{"formula": "Pt₅Cu₇", "sg": "No. 156", "case": "point defect Ga_Pt (site 2 of 5), 6.67% Ga doping", "xc": "r2SCAN", "average DOS within approximately ±0.4 eV of the Fermi level [states/eV per atom]": 0.457}